Simulation summary

m-Hf0.5Zr0.5O2 (-111) slab in vacuum (P21/c, 6 cation layers), Hf/Zr alternating plane by plane, clean surfaces, 1 substitutional Mg at Hf sites with 1 O vacancy in a 44 Å² lateral cell, dopants in the second cation layer from the surface / LDA on r²SCAN+rVV10 geometries (remark: the same calculation in r2SCAN+rVV10 missed its lab check; includes a move of the O vacancy to the surface) / E_seg, energy with the dopant at the segregated site minus that with it at the film center -0.814 eV per Mg
freestanding (001)-oriented ZrO2 thin film 6 cation layers thick, cut from the ferroelectric orthorhombic Pca2_1 phase, c-axis polarization, 1×2 cell (53 Å²) containing 1 O vacancy and 1 Mg in place of Zr, the dopants in the outermost cation plane on the P− side, with 2 OH⁻ adsorbed on P+ and 2 H⁺ on P− / one-shot HSE06 on r²SCAN+rVV10 orbitals and geometries (remark: the same calculation in r2SCAN+rVV10 missed its lab check; the doped film is only metastable with the dopants in the middle; includes a rearrangement of a face with the dopants in the middle) / E_seg, energy with the dopant at the segregated site minus that with it at the film center -0.572 eV per Mg
m-HfO2 (-111) slab in vacuum (P21/c, 6 cation layers), 1 substitutional Mg (Hf site, second cation layer) and 1 V_O per 44 Å² supercell, clean slab / LDA on r²SCAN+rVV10 geometries (remark: the same calculation in r2SCAN+rVV10 missed its lab check; includes a move of the O vacancy to the surface) / E_seg, energy with the dopant at the segregated site minus that with it at the film center -0.802 eV per Mg